Computed values

formula  symmetry  case  theory  work function [eV]
Co2GeS2Se (001) surface  P21  film thickness 5.5 Å  DFT-PBEsol  4.88